DFT results

An O atom (neighbours Zn at 1.91 Å (which has 4 O), Zn at 2.06 Å (5 O), In at 2.15 Å (5 O), In at 2.35 Å (6 O); 1.79 Å from the defect) at an O vacancy (charge +2; the missing O was bonded to 1 In, 1 Ga and 1 Zn; nearest metals In at 2.1 Å, Ga at 2.3 Å, Zn at 2.4 Å, In at 3.0 Å and In at 3.4 Å) in glassy InGaZnO4 (broadening width 1 eV, energies corrected to reproduce the experimental peak in ZnO) was studied in r2SCAN with half a core hole (remark: not checked against measurements; a learned potential made the glass), where its maximum cross-section σ_max of the 1st of 3 O K-edge absorption peaks equals 1.00 Mb, its oxygen K-edge photoabsorption cross section at peak 2 of 3 equals 0.99 Mb and its maximum cross-section of the 3rd of 3 peaks in the O K-edge absorption spectrum equals 0.58 Mb.
HfCl4 adsorbed on a full inhibitor layer of 3-hexyne (bound by hexyne + H* → C6H11*; 2.7 per nm²) on amorphous MoO3 slab with a surface OH density of 4.1 per nm², modeling the native oxide on molybdenum (1.46 nm² slab cell, gas phase at 10 Pa) was studied in transition-state theory on HSE06-D3(BJ)//r2SCAN+rVV10 (remark: not checked against measurements; one patch of a glass that a learned potential made; with estimated vibrations), where its log10 θeq of the intact molecule at 250 °C, neglecting reactions equals -4.6.
Within r2SCAN+rVV10, rocksalt-structured Al0.75Sc0.25N with substitutional Ge (6.25% of cation sites) and charge-compensating cation vacancies (2.08% of cation sites) (zero stress, one Al32Sc12Ge3N48 special quasirandom structure (SQS)) is found to have a N effective coordination number of 5.7 and a mean bond length of nitrogen atoms of 2.073 angstrom.
The reaction [C4H7O2]* + MoCl5 → Cl* + [C4H7O2]MoCl4 at a full inhibitor layer of butanoic acid (bound by nPrCOOH + OH* → C4H7O2* + H2O; 3.4 per nm²) on amorphous SiO2 film surface with an areal OH density of 4.1/nm² (1.45 nm² slab cell, gas phase at 10 Pa) was studied in transition-state theory on optB88-vdW//r2SCAN+rVV10 (remark: not checked against measurements; an unconfirmed saddle; one patch of a glass that a learned potential made; the slab has a lower form; with estimated vibrations), where its kB T² d ln k/dT for the reaction from the adsorbed state at 400 °C equals 1.91 eV, its lg(k/s⁻¹) for the reaction starting from the adsorbed state, 400 °C equals -1.1, its decadic logarithm of the reverse reaction rate constant, k in s⁻¹, at 400 °C equals 0.7 and its decadic logarithm of the reaction probability per incident molecule at 400 °C equals -8.4.
polar orthorhombic (Pca21) ZrO2 with Ni on 3.12% of the cation sites and compensating vacancies on 1.56% of the O sites (zero stress, one Zr31NiO63 special quasirandom structure (SQS)) was studied in HSE06 hybrid DFT (remark: not checked against measurements), where its ε∞ (mean) equals 4.64.
An O atom (neighbours Ga at 1.79 Å (which has 4 O), Zn at 1.92 Å (3 O), Zn at 1.93 Å (4 O); 2.71 Å from the defect) at an O vacancy (charge 0; the missing O was bonded to 1 Ga and 2 Zn; nearest metals Ga at 1.6 Å, Zn at 1.6 Å, Zn at 1.7 Å, Zn at 3.2 Å and Ga at 3.3 Å) in amorphous Ga-Zn oxide (Ga:Zn = 1:5) was studied in LAK on r2SCAN geometries (remark: such values missed their lab check; a learned potential made the glass), where its oxygen-17 quadrupolar coupling C_Q equals 3.59 MHz and its asymmetry parameter of the nuclear quadrupole interaction equals 0.72.
Within rev-vdW-DF2, PF3(ads) on CoSi2(111) with Si termination (remark: this method missed its lab check) is found to have a surface binding energy of the adsorbate, Eb (negative if bound) of -1.23 eV and a formation energy (gas-phase references: HF, PH3, H2) of -2.63 eV.
Within HSE06+rVV10 on r2SCAN+rVV10 geometries, one Pd atom adsorbed on 2% biaxially tensile-strained free-standing pristine monolayer h-BN (remark: the same calculation in r2SCAN+rVV10 missed its lab check) is found to have a binding strength at the deepest site, measured from the isolated atom (positive if bound) of 1.08 eV and a relative energy of the permeation transition state (reference: isolated atom) of 6.22 eV.